Calculated properties

At the r²SCAN level, the (100) surface of MgZn2SSe2 [I-4m2] (7.9 Å film) shows a specific surface energy of 0.47 J/m^2.